Computed values

Calculations on a neutral hydrogen interstitial defect (H_{i}) in K2Mn3S4 (space group P2/c, monoclinic) (pure-element reservoirs, 36-atom supercell) with PBEsol (remark: not the ground state) yield a formation energy E_f of 0.08 eV.

Calculations on neutral interstitial oxygen (O_{i}) in SmC3O6H3 (space group R3m, rhombohedral) (pure-element reservoirs, 26-atom supercell) with MACE-MPA-0 (machine-learned potential) (remark: doubtful) yield a formation energy E_f of -2.18 eV.

With LDA, we obtain for a neutral yttrium-site vacancy (V_{Y}) (site 1 of 2) in Y8Si5As (space group I-4, tetragonal) (pure-element reservoirs, 28-atom supercell) (remark: doubtful: it includes the strain energy of another functional's geometry) a formation energy E_f of 3.24 eV.

With MACE-MPA-0 (machine-learned potential), we obtain for a neutral Mg-on-Si antisite (site 2 of 3) in Mg3GeSi4N8 (space group C2) (32-atom cell, from the pure elements) a formation energy E_f of 0.73 eV.